Relaxed structures from a DFT study of the reaction H* + H* → H2(g) (recombinative desorption) at facing atoms of two dimer rows (Ge-H and Ge-H) on otherwise clean Ge(001)-2×1

They can include metastable forms and reference structures, such as a clean host or a free molecule. Learned potentials proposed many of the starting structures, and made any amorphous part.

A slab (Ge112H34), relaxed in r2SCAN+rVV10 with the first 64 atoms held:
146
Lattice="16.001 0 0 0 16.001 0 0 0 22.5" pbc="T T F"
H 2 0.829 6
H 6 0.829 6
H 10.001 0.829 6
H 14.001 0.829 6
H 2 3.171 6
H 6 3.171 6
H 10.001 3.171 6
H 14.001 3.171 6
H 2 4.829 6
H 6 4.829 6
H 10.001 4.829 6
H 14.001 4.829 6
H 2 7.171 6
H 6 7.171 6
H 10.001 7.171 6
H 14.001 7.171 6
H 2 8.83 6
H 6 8.83 6
H 10.001 8.83 6
H 14.001 8.83 6
H 2 11.172 6
H 6 11.172 6
H 10.001 11.172 6
H 14.001 11.172 6
H 2 12.83 6
H 6 12.83 6
H 10.001 12.83 6
H 14.001 12.83 6
H 2 15.172 6
H 6 15.172 6
H 10.001 15.172 6
H 14.001 15.172 6
Ge 2 2 7
Ge 6 2 7
Ge 10.001 2 7
Ge 14.001 2 7
Ge 2 6 7
Ge 6 6 7
Ge 10.001 6 7
Ge 14.001 6 7
Ge 2 10.001 7
Ge 6 10.001 7
Ge 10.001 10.001 7
Ge 14.001 10.001 7
Ge 2 14.001 7
Ge 6 14.001 7
Ge 10.001 14.001 7
Ge 14.001 14.001 7
Ge 0 2 8.414
Ge 4 2 8.414
Ge 8.001 2 8.414
Ge 12.001 2 8.414
Ge 0 6 8.414
Ge 4 6 8.414
Ge 8.001 6 8.414
Ge 12.001 6 8.414
Ge 0 10.001 8.414
Ge 4 10.001 8.414
Ge 8.001 10.001 8.414
Ge 12.001 10.001 8.414
Ge 0 14.001 8.414
Ge 4 14.001 8.414
Ge 8.001 14.001 8.414
Ge 12.001 14.001 8.414
Ge 4.07 0 9.825
Ge 7.992 0 9.82
Ge 12.058 0 9.82
Ge 15.982 0 9.831
Ge 4.026 4.003 9.83
Ge 7.955 3.999 9.821
Ge 12.003 3.997 9.819
Ge 15.929 4.002 9.825
Ge 4.075 8 9.822
Ge 8.003 8.001 9.826
Ge 12.048 8 9.822
Ge 15.969 8.001 9.823
Ge 4.027 11.997 9.83
Ge 7.955 12.003 9.822
Ge 12.003 12.004 9.819
Ge 15.928 12 9.825
Ge 2.037 0.001 11.144
Ge 10.03 0 11.144
Ge 1.965 3.993 11.138
Ge 2.027 8.002 11.118
Ge 1.966 12.009 11.137
Ge 9.977 4.01 11.16
Ge 10.034 8.001 11.166
Ge 9.978 11.989 11.16
Ge 6.037 0 11.328
Ge 14.021 0 11.331
Ge 5.991 4.001 11.327
Ge 13.956 3.996 11.323
Ge 6.04 8.001 11.328
Ge 14.013 8 11.328
Ge 5.991 12.001 11.327
Ge 13.955 12.005 11.322
Ge 1.995 2.003 12.542
Ge 10.002 1.996 12.53
Ge 2.001 6.012 12.513
Ge 9.973 5.998 12.547
Ge 2.002 9.993 12.513
Ge 9.973 10.003 12.549
Ge 1.995 13.999 12.541
Ge 10.002 14.004 12.526
Ge 6.026 2.001 12.787
Ge 13.969 2 12.79
Ge 6.092 5.998 12.787
Ge 13.935 5.993 12.782
Ge 6.091 10.003 12.786
Ge 13.935 10.007 12.781
Ge 6.027 14 12.789
Ge 13.968 14.001 12.791
Ge 3.934 1.854 14.12
Ge 11.892 1.876 14.143
Ge 0.063 2.112 14.117
Ge 8.101 2.137 14.139
Ge 0.046 5.829 14.078
Ge 3.964 6.003 14.052
Ge 3.963 10.001 14.052
Ge 0.047 10.164 14.075
Ge 0.064 13.881 14.117
Ge 8.104 13.863 14.136
Ge 3.933 14.149 14.12
Ge 11.89 14.125 14.141
Ge 8.149 5.952 14.164
Ge 11.873 6.16 14.153
Ge 11.874 9.84 14.155
Ge 8.147 10.048 14.165
Ge 8.988 0 14.918
Ge 2.989 3.945 14.931
Ge 10.988 4.016 14.903
Ge 0.759 7.997 14.902
Ge 10.986 11.984 14.901
Ge 2.988 12.058 14.932
Ge 0.978 15.997 14.918
Ge 3.232 8.002 15.268
Ge 8.803 8 15.363
Ge 3.374 0.001 15.739
Ge 0.59 3.991 15.726
Ge 8.613 4.024 15.725
Ge 0.59 12.002 15.727
Ge 8.612 11.977 15.725
Ge 11.377 -0.001 15.753
Ge 11.351 8.001 15.808
H 8.098 7.998 16.739
H 3.591 8.002 16.76

A slab (Ge112H34), relaxed in r2SCAN+rVV10 with the first 64 atoms held:
146
Lattice="16.001 0 0 0 16.001 0 0 0 22.5" pbc="T T F"
H 2 0.829 6
H 6 0.829 6
H 10.001 0.829 6
H 14.001 0.829 6
H 2 3.171 6
H 6 3.171 6
H 10.001 3.171 6
H 14.001 3.171 6
H 2 4.829 6
H 6 4.829 6
H 10.001 4.829 6
H 14.001 4.829 6
H 2 7.171 6
H 6 7.171 6
H 10.001 7.171 6
H 14.001 7.171 6
H 2 8.83 6
H 6 8.83 6
H 10.001 8.83 6
H 14.001 8.83 6
H 2 11.172 6
H 6 11.172 6
H 10.001 11.172 6
H 14.001 11.172 6
H 2 12.83 6
H 6 12.83 6
H 10.001 12.83 6
H 14.001 12.83 6
H 2 15.172 6
H 6 15.172 6
H 10.001 15.172 6
H 14.001 15.172 6
Ge 2 2 7
Ge 6 2 7
Ge 10.001 2 7
Ge 14.001 2 7
Ge 2 6 7
Ge 6 6 7
Ge 10.001 6 7
Ge 14.001 6 7
Ge 2 10.001 7
Ge 6 10.001 7
Ge 10.001 10.001 7
Ge 14.001 10.001 7
Ge 2 14.001 7
Ge 6 14.001 7
Ge 10.001 14.001 7
Ge 14.001 14.001 7
Ge 0 2 8.414
Ge 4 2 8.414
Ge 8.001 2 8.414
Ge 12.001 2 8.414
Ge 0 6 8.414
Ge 4 6 8.414
Ge 8.001 6 8.414
Ge 12.001 6 8.414
Ge 0 10.001 8.414
Ge 4 10.001 8.414
Ge 8.001 10.001 8.414
Ge 12.001 10.001 8.414
Ge 0 14.001 8.414
Ge 4 14.001 8.414
Ge 8.001 14.001 8.414
Ge 12.001 14.001 8.414
Ge 4.009 0 9.82
Ge 7.931 0 9.826
Ge 12.019 0 9.831
Ge 15.944 0 9.82
Ge 4.045 3.998 9.822
Ge 7.974 4.004 9.83
Ge 12.073 4.001 9.825
Ge 15.998 3.997 9.819
Ge 3.998 8 9.826
Ge 7.926 8.001 9.822
Ge 12.032 8 9.823
Ge 15.953 8.001 9.822
Ge 4.046 12.002 9.821
Ge 7.975 11.998 9.83
Ge 12.073 11.999 9.825
Ge 15.999 12.004 9.819
Ge 1.971 0 11.144
Ge 9.964 0 11.145
Ge 10.035 3.992 11.137
Ge 9.973 8 11.119
Ge 10.035 12.008 11.138
Ge 2.023 4.012 11.16
Ge 1.966 8 11.166
Ge 2.024 11.991 11.16
Ge 5.964 0 11.328
Ge 13.981 0 11.331
Ge 6.01 4 11.327
Ge 14.046 3.995 11.322
Ge 5.961 8 11.328
Ge 13.989 8 11.328
Ge 6.01 12 11.327
Ge 14.046 12.005 11.323
Ge 1.999 1.997 12.526
Ge 10.006 2.003 12.541
Ge 2.028 5.998 12.548
Ge 9.999 6.009 12.513
Ge 2.027 10.004 12.547
Ge 10 9.99 12.514
Ge 1.999 14.005 12.53
Ge 10.006 13.998 12.543
Ge 5.974 2.001 12.789
Ge 14.033 2 12.791
Ge 5.911 5.997 12.786
Ge 14.067 5.993 12.781
Ge 5.91 10.003 12.787
Ge 14.067 10.007 12.782
Ge 5.975 14 12.787
Ge 14.033 14.001 12.79
Ge 0.111 1.875 14.141
Ge 8.068 1.851 14.12
Ge 3.897 2.138 14.136
Ge 11.937 2.119 14.118
Ge 11.954 5.836 14.075
Ge 8.038 5.999 14.052
Ge 8.037 9.998 14.052
Ge 11.955 10.172 14.078
Ge 3.9 13.864 14.138
Ge 11.938 13.888 14.118
Ge 0.109 14.124 14.142
Ge 8.067 14.146 14.12
Ge 3.854 5.953 14.165
Ge 0.128 6.159 14.153
Ge 0.127 9.84 14.153
Ge 3.852 10.05 14.164
Ge 3.013 0 14.919
Ge 11.023 0.003 14.918
Ge 9.013 3.942 14.933
Ge 1.015 4.015 14.901
Ge 11.242 8.003 14.902
Ge 1.014 11.984 14.902
Ge 9.012 12.055 14.932
Ge 8.769 7.998 15.267
Ge 3.2 8.001 15.363
Ge 3.389 4.024 15.724
Ge 11.412 3.999 15.727
Ge 3.388 11.978 15.725
Ge 11.411 12.009 15.728
Ge 8.627 15.999 15.74
Ge 0.623 -0.001 15.753
Ge 0.65 7.999 15.807
H 3.905 8.003 16.739
H 8.41 7.998 16.76

A slab (Ge112H36), relaxed in r2SCAN+rVV10 with the first 64 atoms held:
148
Lattice="16.001 0 0 0 16.001 0 0 0 22.5" pbc="T T F"
H 2 0.829 6
H 6 0.829 6
H 10.001 0.829 6
H 14.001 0.829 6
H 2 3.171 6
H 6 3.171 6
H 10.001 3.171 6
H 14.001 3.171 6
H 2 4.829 6
H 6 4.829 6
H 10.001 4.829 6
H 14.001 4.829 6
H 2 7.171 6
H 6 7.171 6
H 10.001 7.171 6
H 14.001 7.171 6
H 2 8.83 6
H 6 8.83 6
H 10.001 8.83 6
H 14.001 8.83 6
H 2 11.172 6
H 6 11.172 6
H 10.001 11.172 6
H 14.001 11.172 6
H 2 12.83 6
H 6 12.83 6
H 10.001 12.83 6
H 14.001 12.83 6
H 2 15.172 6
H 6 15.172 6
H 10.001 15.172 6
H 14.001 15.172 6
Ge 2 2 7
Ge 6 2 7
Ge 10.001 2 7
Ge 14.001 2 7
Ge 2 6 7
Ge 6 6 7
Ge 10.001 6 7
Ge 14.001 6 7
Ge 2 10.001 7
Ge 6 10.001 7
Ge 10.001 10.001 7
Ge 14.001 10.001 7
Ge 2 14.001 7
Ge 6 14.001 7
Ge 10.001 14.001 7
Ge 14.001 14.001 7
Ge 0 2 8.414
Ge 4 2 8.414
Ge 8.001 2 8.414
Ge 12.001 2 8.414
Ge 0 6 8.414
Ge 4 6 8.414
Ge 8.001 6 8.414
Ge 12.001 6 8.414
Ge 0 10.001 8.414
Ge 4 10.001 8.414
Ge 8.001 10.001 8.414
Ge 12.001 10.001 8.414
Ge 0 14.001 8.414
Ge 4 14.001 8.414
Ge 8.001 14.001 8.414
Ge 12.001 14.001 8.414
Ge 4.012 0 9.829
Ge 7.938 0 9.825
Ge 12.014 0 9.829
Ge 15.94 0 9.825
Ge 4.054 3.998 9.823
Ge 7.981 3.998 9.821
Ge 12.057 3.998 9.822
Ge 15.983 3.998 9.822
Ge 4.019 8 9.822
Ge 7.949 8.001 9.822
Ge 12.021 8 9.823
Ge 15.951 8.001 9.823
Ge 4.055 12.003 9.823
Ge 7.982 12.004 9.822
Ge 12.057 12.003 9.822
Ge 15.984 12.004 9.822
Ge 2.022 4.003 11.144
Ge 10.023 4.002 11.14
Ge 1.98 8 11.145
Ge 9.98 8.001 11.144
Ge 2.023 12 11.145
Ge 10.024 12.001 11.141
Ge 1.967 0 11.154
Ge 9.966 0 11.152
Ge 5.973 0 11.333
Ge 13.976 0 11.334
Ge 6.024 4 11.325
Ge 14.027 4 11.325
Ge 5.982 8 11.324
Ge 13.985 8 11.326
Ge 6.024 12 11.326
Ge 14.027 12 11.325
Ge 2.008 2.005 12.539
Ge 10.01 2.005 12.535
Ge 2.042 5.995 12.517
Ge 10.043 5.993 12.513
Ge 2.041 10.006 12.516
Ge 10.042 10.008 12.512
Ge 2.008 13.998 12.542
Ge 10.01 13.997 12.539
Ge 6.004 2.002 12.793
Ge 14.009 2.003 12.793
Ge 5.972 5.997 12.785
Ge 13.977 5.997 12.786
Ge 5.972 10.003 12.786
Ge 13.977 10.003 12.786
Ge 6.005 13.997 12.792
Ge 14.009 13.997 12.792
Ge 0.094 1.86 14.137
Ge 8.093 1.86 14.132
Ge 3.921 2.13 14.135
Ge 11.923 2.13 14.132
Ge 3.885 5.908 14.128
Ge 11.887 5.908 14.122
Ge 0.1 6.027 14.067
Ge 8.098 6.028 14.061
Ge 0.1 9.973 14.067
Ge 8.098 9.973 14.061
Ge 3.884 10.092 14.127
Ge 11.885 10.093 14.122
Ge 3.923 13.87 14.139
Ge 11.926 13.87 14.135
Ge 0.093 14.139 14.139
Ge 8.091 14.139 14.136
Ge 3.021 -0.001 14.92
Ge 11.022 -0.001 14.915
Ge 1.049 3.956 14.94
Ge 9.049 3.956 14.932
Ge 1.049 12.045 14.937
Ge 9.048 12.044 14.934
Ge 0.838 8 15.331
Ge 3.333 8 15.297
Ge 8.839 8 15.324
Ge 11.333 8.001 15.29
Ge 8.631 0 15.745
Ge 3.43 4.017 15.743
Ge 11.432 4.017 15.736
Ge 3.429 11.983 15.742
Ge 11.432 11.982 15.737
Ge 0.629 0 15.751
H 8.249 8 16.744
H 0.25 7.999 16.751
H 3.794 8.002 16.767
H 11.795 8.002 16.759

A slab (Ge112H34), relaxed in r2SCAN+rVV10 with the first 64 atoms held:
146
Lattice="16.001 0 0 0 16.001 0 0 0 22.5" pbc="T T F"
H 2 0.829 6
H 6 0.829 6
H 10.001 0.829 6
H 14.001 0.829 6
H 2 3.171 6
H 6 3.171 6
H 10.001 3.171 6
H 14.001 3.171 6
H 2 4.829 6
H 6 4.829 6
H 10.001 4.829 6
H 14.001 4.829 6
H 2 7.171 6
H 6 7.171 6
H 10.001 7.171 6
H 14.001 7.171 6
H 2 8.83 6
H 6 8.83 6
H 10.001 8.83 6
H 14.001 8.83 6
H 2 11.172 6
H 6 11.172 6
H 10.001 11.172 6
H 14.001 11.172 6
H 2 12.83 6
H 6 12.83 6
H 10.001 12.83 6
H 14.001 12.83 6
H 2 15.172 6
H 6 15.172 6
H 10.001 15.172 6
H 14.001 15.172 6
Ge 2 2 7
Ge 6 2 7
Ge 10.001 2 7
Ge 14.001 2 7
Ge 2 6 7
Ge 6 6 7
Ge 10.001 6 7
Ge 14.001 6 7
Ge 2 10.001 7
Ge 6 10.001 7
Ge 10.001 10.001 7
Ge 14.001 10.001 7
Ge 2 14.001 7
Ge 6 14.001 7
Ge 10.001 14.001 7
Ge 14.001 14.001 7
Ge 0 2 8.414
Ge 4 2 8.414
Ge 8.001 2 8.414
Ge 12.001 2 8.414
Ge 0 6 8.414
Ge 4 6 8.414
Ge 8.001 6 8.414
Ge 12.001 6 8.414
Ge 0 10.001 8.414
Ge 4 10.001 8.414
Ge 8.001 10.001 8.414
Ge 12.001 10.001 8.414
Ge 0 14.001 8.414
Ge 4 14.001 8.414
Ge 8.001 14.001 8.414
Ge 12.001 14.001 8.414
Ge 4.014 0 9.828
Ge 7.938 0 9.824
Ge 12.014 0 9.827
Ge 15.94 0 9.824
Ge 4.054 3.999 9.823
Ge 7.984 3.998 9.822
Ge 12.054 3.998 9.824
Ge 15.984 3.998 9.822
Ge 4.021 8 9.823
Ge 7.95 8.001 9.824
Ge 12.02 8 9.823
Ge 15.95 8.001 9.824
Ge 4.054 12.002 9.823
Ge 7.984 12.003 9.822
Ge 12.054 12.002 9.824
Ge 15.985 12.003 9.823
Ge 1.968 0 11.149
Ge 9.967 -0.001 11.148
Ge 2.021 4.002 11.148
Ge 10.023 4.001 11.149
Ge 1.98 8 11.147
Ge 9.981 8 11.148
Ge 2.022 11.999 11.149
Ge 10.024 12.001 11.15
Ge 5.974 0 11.333
Ge 13.975 0 11.33
Ge 6.026 3.995 11.321
Ge 14.027 3.995 11.323
Ge 5.983 8 11.327
Ge 13.983 8 11.325
Ge 6.026 12.004 11.321
Ge 14.026 12.005 11.323
Ge 2.008 2.001 12.536
Ge 10.007 2 12.535
Ge 2.053 6 12.526
Ge 10.031 6 12.526
Ge 2.053 10 12.525
Ge 10.031 10.001 12.525
Ge 2.008 14.001 12.539
Ge 10.007 14.001 12.539
Ge 6.006 2.001 12.793
Ge 14.007 1.999 12.792
Ge 5.977 5.991 12.78
Ge 13.977 5.995 12.781
Ge 5.977 10.009 12.781
Ge 13.976 10.005 12.782
Ge 6.007 13.999 12.792
Ge 14.008 14.001 12.79
Ge 0.094 1.857 14.133
Ge 8.093 1.856 14.134
Ge 3.921 2.13 14.133
Ge 11.921 2.124 14.128
Ge 3.901 5.9 14.13
Ge 11.897 5.901 14.127
Ge 0.09 6.033 14.071
Ge 8.087 6.023 14.075
Ge 0.09 9.967 14.07
Ge 8.088 9.978 14.074
Ge 3.9 10.101 14.13
Ge 11.895 10.1 14.126
Ge 3.923 13.871 14.135
Ge 11.923 13.877 14.13
Ge 0.092 14.144 14.135
Ge 8.091 14.144 14.136
Ge 3.022 0 14.919
Ge 11.02 0 14.921
Ge 1.044 3.957 14.926
Ge 9.047 3.952 14.931
Ge 1.044 12.044 14.925
Ge 9.046 12.049 14.931
Ge 0.848 8 15.346
Ge 3.368 8.001 15.291
Ge 8.839 8 15.328
Ge 11.342 8 15.297
Ge 0.63 0 15.75
Ge 3.424 4.012 15.74
Ge 11.429 4.007 15.732
Ge 3.424 11.988 15.74
Ge 11.429 11.993 15.731
Ge 8.629 0 15.753
H 8.246 8 16.748
H 3.831 8.001 16.76
